Task: estimate the rev-vdW-DF2 result for N in place of one Ti atom 4.2 Å below the Si-terminated C49-TiSi2(021) surface (axes a < c < b, N relaxes off the site) (remark: this method missed its lab check on pure metals; the real surface would probably be partly covered by its own adatoms).
Answer: ΔE_sub (N from NH3(g) − 3/2 H2(g), Ti to Ti(s)) 3.41 eV and segregation energy E_seg with respect to the same type of site at a depth of 4.5 Å (negative if this site is favoured) -0.29 eV

Task: estimate the RPBE on rescaled rev-vdW-DF2 geometries result for one Br atom filling a monovacancy 1.8 Å beneath the Rh(100) surface (relaxed Br position: off-site) (remark: the same calculation in rev-vdW-DF2 missed its lab check on pure metals; metastable, as the impurity lies over 1 eV lower away from the site).
Answer: substitution energy ΔE_sub (Br source: HBr gas minus 0.5 H2, Rh sink: solid Rh) 2.85 eV and segregation energy E_seg with respect to the same type of site at a depth of 3.7 Å (negative if this site is favoured) -0.71 eV

Task: estimate the BEEF-vdW on rescaled rev-vdW-DF2 geometries result for F in place of one Si atom 4.5 Å below the Mo/Si-terminated tetragonal MoSi2(110) surface (remark: the same calculation in rev-vdW-DF2 missed its lab check on pure metals).
Answer: substitution energy ΔE_sub (F source: HF gas minus 0.5 H2, Si sink: solid Si) 3.49 eV

Task: estimate the RPBE on rescaled rev-vdW-DF2 geometries result for a single Hf-for-Ni substitution 0.5 Å under the mixed Ni–Si termination of NiSi(111) (shortest axis b, longest axis c) (remark: the same calculation in rev-vdW-DF2 missed its lab check on pure metals; metastable, as a structure with a displaced host atom lies lower).
Answer: substitution energy of Hf for Ni relative to solid Hf and ferromagnetic bulk Ni 0.25 eV

Task: estimate the RPBE on r²SCAN geometries result for Zn on Ta's site in amorphous TaC (mean over sites) (remark: not checked against measurements; a learned potential made the glass).
Answer: substitution energy relative to bulk Zn and bulk Ta 2.61 eV

Task: estimate the RPBE on rescaled rev-vdW-DF2 geometries result for the Pt_Ta defect 1.2 Å beneath the Si-terminated (10-12) surface of TaSi2 (remark: the same calculation in rev-vdW-DF2 missed its lab check on pure metals).
Answer: substitutional energy of Pt at the Ta site (μ_Pt and μ_Ta from the pure solids) 0.16 eV and segregation energy E_seg with respect to the same type of site at a depth of 4.2 Å (negative if this site is favoured) -1.44 eV

Q: What does r²SCAN+rVV10 on rescaled rev-vdW-DF2 geometries give for the Ti_Mo defect 1.5 Å beneath the Si-terminated (110) surface of Mo3Si (remark: the same calculation in rev-vdW-DF2 missed its lab check on pure metals)?
A: The substitutional energy of Ti at the Mo site (μ_Ti and μ_Mo from the pure solids) is -0.85 eV and the segregation energy E_seg with respect to the same type of site at a depth of 4.1 Å (negative if this site is favoured) is 0.02 eV.

Q: What does rev-vdW-DF2 give for one Ta atom filling a single Ni vacancy 2.1 Å beneath the Al/Ni-terminated (110) facet of NiAl (remark: this method missed its lab check on pure metals)?
A: The substitution energy of Ta for Ni relative to solid Ta and ferromagnetic bulk Ni is 2.40 eV and the segregation energy E_seg with respect to the same type of site at a depth of 4.2 Å (negative if this site is favoured) is -0.21 eV.

Task: estimate the RPBE on rescaled rev-vdW-DF2 geometries result for Mo in place of one Al atom in the top plane of the Al(111) surface (remark: the same calculation in rev-vdW-DF2 missed its lab check on pure metals).
Answer: substitutional energy of Mo at the Al site (μ_Mo and μ_Al from the pure solids) -0.17 eV and segregation energy E_seg with respect to the same type of site at a depth of 4.7 Å (negative if this site is favoured) 0.71 eV

Q: What does r²SCAN+rVV10 on rescaled rev-vdW-DF2 geometries give for F in place of one Si atom 1.9 Å below the Co/Si-terminated CoSi2(110) surface (remark: the same calculation in rev-vdW-DF2 missed its lab check on pure metals; metastable, as the impurity lies over 1 eV lower away from the site)?
A: The substitution energy ΔE_sub (F source: HF gas minus 0.5 H2, Si sink: solid Si) is 3.46 eV and the segregation energy E_seg with respect to the same type of site at a depth of 3.8 Å (negative if this site is favoured) is 0.34 eV.

Q: What does RPBE on rescaled rev-vdW-DF2 geometries give for one Cl atom filling a monovacancy 0.3 Å beneath the Ru(10-11) surface (relaxed Cl position: off-site) (remark: the same calculation in rev-vdW-DF2 missed its lab check on pure metals)?
A: The substitution energy ΔE_sub (Cl source: HCl gas minus 0.5 H2, Ru sink: solid Ru) is -0.13 eV and the segregation energy E_seg with respect to the same type of site at a depth of 4.4 Å (negative if this site is favoured) is -5.00 eV.

Task: estimate the BEEF-vdW on rescaled rev-vdW-DF2 geometries result for W in place of one Ru atom 1.3 Å below the Al-terminated RuAl(100) surface (remark: the same calculation in rev-vdW-DF2 missed its lab check on pure metals).
Answer: substitutional energy of W at the Ru site (μ_W and μ_Ru from the pure solids) 2.26 eV and segregation energy E_seg with respect to the same type of site at a depth of 4.3 Å (negative if this site is favoured) 0.92 eV

Task: estimate the r²SCAN+rVV10 on rescaled rev-vdW-DF2 geometries result for P in place of one Si atom 5.6 Å below the Si-terminated ZrSi2(021) surface (axes c < a < b) (remark: the same calculation in rev-vdW-DF2 missed its lab check on pure metals).
Answer: ΔE_sub (P from PH3(g) − 3/2 H2(g), Si to Si(s)) -0.56 eV

Task: estimate the r²SCAN+rVV10 on rescaled rev-vdW-DF2 geometries result for Si-terminated NiSi2(111) with one Si atom in the surface plane replaced by F (relaxed F position: off-site) (remark: the same calculation in rev-vdW-DF2 missed its lab check on pure metals).
Answer: substitution energy ΔE_sub (F source: HF gas minus 0.5 H2, Si sink: solid Si) 1.00 eV and segregation energy E_seg with respect to the same type of site at a depth of 4.6 Å (negative if this site is favoured) -0.88 eV

Q: What does RPBE on rescaled rev-vdW-DF2 geometries give for Sn in place of one Si atom 0.4 Å below the Si-terminated NbSi2(10-12) surface (remark: the same calculation in rev-vdW-DF2 missed its lab check on pure metals)?
A: The formation energy of substitutional Sn on the Si site (relative to bulk solid α-Sn and Si) is -0.13 eV and the segregation energy E_seg with respect to the same type of site at a depth of 4.1 Å (negative if this site is favoured) is -1.75 eV.

Task: estimate the DFT-r2SCAN result for Ti on Ta's site in amorphous Ta4N (mean over sites) (remark: not checked against measurements; a learned potential made the glass).
Answer: substitution energy relative to bulk Ti and bulk Ta -0.57 eV

Q: What does BEEF-vdW on rescaled rev-vdW-DF2 geometries give for Ir(211) (stepped surface) with B on one top-plane Ir site (relaxed B position: off-site) (remark: the same calculation in rev-vdW-DF2 missed its lab check on pure metals)?
A: The ΔE_sub (B from BH3(g) − 3/2 H2(g), Ir to Ir(s)) is -1.25 eV and the segregation energy E_seg with respect to the same type of site at a depth of 4.6 Å (negative if this site is favoured) is -1.97 eV.

Q: What does BEEF-vdW on rescaled rev-vdW-DF2 geometries give for O in place of one Ti atom 5.1 Å below the Si/Ti-terminated TiSi(210) surface (axes b < c < a, O relaxes off the site) (remark: the same calculation in rev-vdW-DF2 missed its lab check on pure metals)?
A: The substitutional formation energy E_f (μ_O from gaseous H2O minus H2, μ_Ti from bulk solid Ti) is 3.50 eV.

Q: What does r²SCAN+rVV10 on rescaled rev-vdW-DF2 geometries give for Ga in place of one Si atom 4.5 Å below the Si-terminated IrSi(011) surface (axes b < a < c) (remark: the same calculation in rev-vdW-DF2 missed its lab check on pure metals)?
A: The ΔE_sub (Ga from GaH3(g) − 3/2 H2(g), Si to Si(s)) is -0.61 eV.

Q: What does RPBE on rescaled rev-vdW-DF2 geometries give for one W atom filling a monovacancy 3.6 Å beneath the Cu(100) surface (remark: the same calculation in rev-vdW-DF2 missed its lab check on pure metals)?
A: The substitutional energy of W at the Cu site (μ_W and μ_Cu from the pure solids) is 2.13 eV and the segregation energy E_seg with respect to the same type of site at a depth of 5.4 Å (negative if this site is favoured) is 0.10 eV.

Q: What does BEEF-vdW on rescaled rev-vdW-DF2 geometries give for the I_Ni substitutional defect 4.4 Å beneath the Ni-terminated (100) surface of δ-Ni2Si (shortest axis b, longest axis c) (remark: the same calculation in rev-vdW-DF2 missed its lab check on pure metals; the clean slab may be magnetic; metastable, as a structure with a displaced host atom lies over 1 eV lower)?
A: The formation energy of substitutional I on the Ni site, with μ_I from gas-phase HI − ½ H2 and μ_Ni from ferromagnetic bulk Ni is 5.95 eV.

Task: estimate the RPBE on rescaled rev-vdW-DF2 geometries result for B in place of one Al atom 2.5 Å below the Al/Sc-terminated Al3Sc(111) surface (remark: the same calculation in rev-vdW-DF2 missed its lab check on pure metals).
Answer: ΔE_sub (B from BH3(g) − 3/2 H2(g), Al to Al(s)) 1.13 eV and segregation energy E_seg with respect to the same type of site at a depth of 4.9 Å (negative if this site is favoured) -0.13 eV

Task: estimate the rev-vdW-DF2 result for boron incorporated substitutionally at one lattice site 1.7 Å into ferromagnetic nickel from its (100) surface (remark: this method missed its lab check on pure metals).
Answer: substitution energy of B for Ni (B referenced to gas-phase BH3 minus 3/2 H2, Ni to ferromagnetic bulk Ni) -0.77 eV and segregation energy E_seg with respect to the same type of site at a depth of 5.2 Å (negative if this site is favoured) -0.33 eV

Q: What does r²SCAN+rVV10 on rescaled rev-vdW-DF2 geometries give for Ag substituting for one Si atom at a depth of 2.6 Å in Si-terminated RhSi(011) (MnP structure) (shortest axis b, longest axis c) (remark: the same calculation in rev-vdW-DF2 missed its lab check on pure metals)?
A: The substitutional energy of Ag at the Si site (μ_Ag and μ_Si from the pure solids) is 3.53 eV and the segregation energy E_seg with respect to the same type of site at a depth of 4.2 Å (negative if this site is favoured) is -0.14 eV.